Calculated properties

| Compound | Symmetry | System | Theory | Remark | Result | expt. |
|---|---|---|---|---|---|---|
| GaPN2O(010) surface | Cm | thickness t = 13.2 Å | PBE0@PBE | - | E_vac − E_CBM 3.42 eV | - |
| Pb4AuRh(100) surface | I422 | thickness t = 10.4 Å | PBEsol | - | specific surface energy 0.53 J m-2 | - |
| CdSrSi3(100) surface | I4mm | thickness t = 7.0 Å | r2SCAN+D4 | - | work function 3.60 eV | - |
| Ni4Pd2PtFe | P4mm | neutral palladium vacancy, cell size N_atoms = 32 | PBEsol | - | electronic density of states near the Fermi level (within about 0.4 eV) 1.240 states/eV per atom; electron spin polarization in an energy window around EF -42.48 %; net magnetic moment of the simulation cell (spin only) 25.45 Bohr magnetons; maximum local spin moment 2.971 Bohr magnetons | - |
| Ge18SnSi | Cm | - | PET-OMat-S (machine-learned potential) | - | V/N 24.3 Å³ per atom | - |
| ZnP2 (zinc diphosphide) | - | (001)-oriented film, ≈14-Å-thick layer | PBEsol | - | E_vac − E_CBM 3.63 eV | - |
| chalcopyrite-type zinc silicon phosphide(110) surface | - | thickness t = 9.6 Å | PW91 | - | calculated electronic band gap 1.01 eV | bulk ZnSiP2 (chalcopyrite, I-42d): band gap = 2.07 eV |
| PtSnZr2S8 | C2/m | - | PBE | - | formation energy from the elements -0.89 eV atom⁻¹ | - |
| MoSeTe | Pm | 2D sheet, 1-layer-thick film | optB88-vdW | doubtful | VBM depth below vacuum 5.12 eV | - |
| Ga2Al2Sb3P | P3m1 | - | PET-OMAD-S (machine-learned potential) | doubtful: the cell and its end members may not have kept one structure | ΔH_mix relative to GaAlP2 (P3m1) and GaAlSb2 (P3m1) 38.81 meV atom⁻¹ | - |
| AlSb (aluminum antimonide) | - | (110) surface plane, thickness t = 15.4 Å | LDA | - | E_vac − E_CBM 4.47 eV | electron affinity = 3.6 eV (single crystal, (110) face, 300 K) |
| LiFeO2 (lithium iron(III) oxide) | I4_1/amd | (001) surface plane, thickness t = 4.1 Å | PBEsol | - | specific surface energy 0.74 J m-2 | - |
| Hf5C2N3 | R-3m | - | optB88-vdW | doubtful: it includes the strain energy of another functional's geometry | formation energy from the elements -1.78 eV atom⁻¹ | - |
| ordered In0.5Ga0.5Bi(001) surface | P-4m2 | thickness t = 19.1 Å | PBEsol | - | work function 4.35 eV | - |
| ordered In1.5Al0.5O3 | R3 | cadmium at the indium position (site 3 of 3), site fraction 1/12 | PBE | - | energy of substitution 2.83 eV | - |
| ordered In0.5Al0.25Ga0.25P0.5As0.5 | Fmm2 | iron at the aluminum position, site fraction 1/4 | r2SCAN+rVV10 | - | net magnetic moment of the simulation cell (spin only) 5 Bohr magnetons; maximum local spin moment 3.502 Bohr magnetons | - |
| ordered AlP0.25As0.75 | Amm2 | - | GFN1-xTB (tight binding) | - | V/N 21.5 Å³ per atom | - |
| WTiO5(100) surface | Pmn2_1 | thickness t = 9.5 Å | revPBE | - | VBM depth below vacuum 6.21 eV | - |
| ordered Ga0.75Al0.25P0.5As0.5(010) surface | Cm | thickness t = 6.0 Å | MS2 | - | VBM depth below vacuum 5.50 eV | - |
| WTiHf2Si8 | C222 | - | SCAN | doubtful: it includes the strain energy of another functional's geometry | formation energy from the elements -0.38 eV atom⁻¹ | - |
| Co2Al5 | P63/mmc | neutral Co interstitial, 28-atom cell | r2SCAN | - | maximum host-atom displacement 0.128 Å | - |
| PbSnGe2Se4 | Pm | chlorine at the selenium position (site 4 of 4), ε_biaxial = +2.25%, strain plane (001) in the ordered-cell basis, Cl doping level 6.25% | rVV10 | - | lattice parameter along the a axis 4.625 Å; b-axis length 4.242 Å; unit cell dimension c 11.41 Å; mean dopant–neighbour distance over the 3 closest atoms 2.946 Å; volume change per atom -0.761 % | - |
| ordered Cd0.5Zn0.5S0.5Se0.5 | P3m1 | - | PBEsol+D3(BJ) | doubtful: it includes the strain energy of another functional's geometry | formation energy from the elements -0.61 eV atom⁻¹ | - |
| ordered Hf0.5Zr0.5O2 | P2_1/m | neutral hafnium vacancy, cell size N_atoms = 24 | PBEsol | - | calculated HOMO-LUMO gap 0.000 eV | - |
| Cd3SSe2 | P-3m1 | gallium at the cadmium position (next to 6 Se), site fraction 1/12 | SCAN | doubtful: it includes the strain energy of another functional's geometry | energy of substitution 0.37 eV | - |
| GaAlSbP | P3m1 | - | LDA | doubtful: it includes the strain energy of another functional's geometry | ΔH_mix relative to GaAlP2 (P3m1) and GaAlSb2 (P3m1) 112.7 meV atom⁻¹ | - |
| ordered HfSTe0.5Se0.5 | - | 2D sheet | r2SCAN | - | max. Γ phonon freq. (computed cell) 299.9 cm^-1 | - |
| ordered PtGe0.5Si0.5 | Pmc2_1 | neutral silicon-on-platinum antisite (next to 2 Ge, 4 Pt and 4 Si), relative to the pure elements, supercell of 32 atoms | r2SCAN | doubtful: it includes the strain energy of another functional's geometry | formation energy E_f 3.13 eV | - |
| Al4CuTi | Cmmm | lithium at the copper position, site fraction 1/4 | PBEsol | - | energy of substitution 0.59 eV | - |
| AgNbO3 (silver niobate) | R-3 | - | HSE06 | - | calculated electronic band gap 3.80 eV | AgNbO3 (perovskite): band gap = 2.7 eV (approximate value) |
| cubic calcium fluoride | - | - | PBE0 | - | calculated widest DOS gap near the Fermi level EF 10.15 eV; calculated HOMO-LUMO gap 10.15 eV | band gap = 12.0 eV (298 K) |
| ordered WReS3.5Se0.5 | Pm | - | LDA | - | calculated electronic band gap 0.00 eV | - |